Calculated properties

a mean-field microkinetic model on RPBE//rev-vdW-DF2 (worse than guessing on published processes) gives thermal ALD of Rh on Rh(100) from Rh(CH2CHCHCH2)Cp, then O3 (doses: 10 Pa for 2 s then 100 Pa for 10 s, with 5 s purges) (remark: this model missed its lab check; the precursor already loosens a ligand as it lands; the model has no sink for the precursor's carbon, so any that stays limits growth; saturation is unsure, as dense layers rebuild the surface; no growth of Rh, with solid RhO2 favoured; that may be false, as this functional puts deposition too far uphill) a net per-cycle Rh growth at 100 °C of 0.00 atoms/nm².